Calculated properties

Calculations on ordered Hf0.5Ti0.5GeO4 (I-4) with vdW-DF2 yield a calculated smallest direct gap of 2.471 eV.